{"compound": "HgCd2MgTe4", "space_group": "No. 38", "method": "PBEsol", "volume [A^3/atom]": 34}
{"compound": "Mo2WS5Te", "space_group": "No. 8", "method": "rVV10", "volume [A^3/atom]": 20}